DFT results

r²SCAN predicts that the (001) surface of ThP7 (space group P212121) (ending in half a plane of P over 2 P) has a surface energy of 0.68 J/m².

r2SCAN with HSE06 band edges predicts that the point defect Mn$_\text{W}$ in Lu$_{2}$WO$_{6}$ (space group P2$_{1}$2$_{1}$2$_{1}$) has a unpaired electrons (charge +1) of 2, a unpaired electrons (charge 0) of 3 and a unpaired electrons (charge -2) of 3.

r²SCAN gives a (100) slab of FeCo$_{2}$Ge$_{2}$ (space group Pmma) (terminated by FeCo over CoGe$_{2}$ and, on the other side, terminated by CoGe$_{2}$ over FeCo) a mean surface energy of 1.85 J/m² and a mean tensile surface stress averaged over directions of 0.2 N/m.

r2SCAN with HSE06 band edges predicts that the point defect C$_\text{O}$ in alpha-pentalithium aluminate (site 8c at 0.01 0.51 0.75) (remark: further charges may be stable) has a transition level above valence band (+2/+1) of 1.95 eV, a transition level below conduction band (+2/+1) of 4.68 eV, a transition level above valence band (+1/0) of 2.22 eV, a transition level below conduction band (+1/0) of 4.41 eV, a transition level above valence band (0/-1) of 4.39 eV and a transition level below conduction band (0/-1) of 2.23 eV.

HSE06 gives the (20-1) surface of La2AgP2O (space group C2/m) (ending in La over P, from the bulk band edges) an ionization potential of 4.14 eV.

r²SCAN predicts that the (110) surface of CrSb2 (space group Pnnm) (ending in Sb over Sb and 2 Cr) has a work function of 4.65 eV.

r2SCAN with HSE06 band edges gives Mo vacancy in In2MoO6 (space group P42/mnm) (in the growth that favours it most) (remark: further charges may be stable) a formation energy with Fermi level in mid gap of 8.31 eV.

r2SCAN+rVV10 predicts that a dilute Al solute in PdTe2 (space group P-3m1) (remark: it replaces Pd) has a heat of solution at saturation of 0.27 eV and a change of volume of 2.1 Å³ per solute atom.

r2SCAN with HSE06 band edges predicts that the point defect N$_\text{O}$ in SrSc$_{2}$(SeO$_{3}$)$_{4}$ (space group P$\bar{1}$) (site 2i at 0.28 0.02 0.68) has a unpaired electrons (charge +3) of 0.00, a unpaired electrons (charge +2) of 1, a unpaired electrons (charge +1) of 0.00, a unpaired electrons (charge 0) of 1 and a unpaired electrons (charge -1) of 0.00.

HSE06 predicts that an Y$_\text{Zr}$-Sr$_\text{Hf}$ pair in HZO (space group Pc) (an ordered alloy) (remark: the host may rearrange around Sr_Hf–Y_Zr(0)) has a binding energy (positive if they attract) (between neutral defects) of 0.34 eV.

r2SCAN with HSE06 band edges gives geikielite (magnesium titanate) (space group R$\bar{3}$) (remark: only lower bounds) a p type limit above valence band of 2.11 eV and a n type limit below conduction band of 0.26 eV.

r2SCAN with HSE06 band edges predicts that O vacancy in Sr2DyNbO6 (space group P21/c) (site 4e at 0.18 0.02 0.27) (remark: further charges may be stable) has a unpaired electrons (charge +2) of 0.00, a unpaired electrons (charge +1) of 1 and a unpaired electrons (charge 0) of 0.00.

r²SCAN predicts that a (100) slab of La$_{2}$W$_{2}$O$_{9}$ (space group P$\bar{1}$) (terminated by half a plane of O over half a plane of O and O) has a tensile surface stress averaged over directions of 1.0 N/m.

HSE06 gives a (11$\bar{2}$0) slab of MgZnSe$_{2}$ (space group R3m) (terminated by MgZnSe$_{2}$ over MgZnSe$_{2}$, from the bulk band edges) an electron affinity of 3.74 eV.

r2SCAN with HSE06 band edges predicts that the point defect N$_\text{Ga}$ in InGaN$_{2}$ (space group Pmc2$_{1}$) has a zero phonon line (hole capture at charge 0) of 1.18 eV, a relaxation energy (hole capture at charge 0) of 0.34 eV, a mean phonon energy (hole capture at charge 0) of 77 meV, a lower bound on the Huang Rhys factor (hole capture at charge 0) of 4.4, a classical barrier to nonradiative capture (hole capture at charge 0) of 0.53 eV and an emission peak if radiative (hole capture at charge 0) of 0.85 eV.

r²SCAN predicts that a (101) slab of Ca$_{6}$MgAl (space group I4/mmm) (terminated by Ca over Ca and Al) has a work function of 2.86 eV.